First-principles data

Calculations on V_O with 2 added H near the a-HfO2/a-InGa3Zn2O8 interface (in the amorphous InGa3Zn2O8, 2.5 Å away from interface 1) with HISS (remark: one site in one model; one charge is only metastable; includes a wider rearrangement of the stack; the same calculation in HSE06 missed its lab check) yield an ε(+2/+1) − E_VBM, a-InGa3Zn2O8 of 4.98 eV.